Simulation summary

[r2SCAN+rVV10] SiMe3(OEt) adsorbed on dried amorphous SiO2, with strained, exposed Si and 1.4 free OH per nm², coverage 0.69 per nm², intact (remark: this method missed its lab check; one small patch, and a learned potential made the glass; the surface is metastable, as it has a lower form): electronic adsorption energy ΔE_ads, exothermic negative = -1.58 eV